CaZnVO₄ [No. 74] by r²SCAN (remark: doubtful: the cell and its end members may not have kept one structure) => energy of mixing from Ca2VO4 and Zn2VO4 in the Fd-3m structure 7.212 meV/atom